PBEsol on HSE06 geometries predicts that a La substitutional on Zr complexed with an O vacancy (La$_\text{Zr}$–V$_\text{O}$) in monoclinic zirconia (charge 0, spin 1/2, on the O site with 3 Zr at a mean 2.09 Å, about C1 symmetry) has a total spin population on the La atoms of 0.18 electrons, a total spin population on the O atoms of 0.30 electrons and a total spin population on the Zr atoms of 0.52 electrons.